First-principles data

formula & symmetry & functional & orbital-resolved DOS at E$_F$ for Y 4d (eV⁻¹ per Y atom) & orbital-resolved DOS at E$_F$ for Ni 3d (eV⁻¹ per Ni atom) & orbital-resolved DOS at E$_F$ for In 5s (eV⁻¹ per In atom) & orbital-resolved DOS at E$_F$ for In 5p (eV⁻¹ per In atom) \\
\hline
Y$_2$Ni$_9$In & Cmmm, No. 65 & r²SCAN & 0.33 & 0.75 & 0.044 & 0.34 \\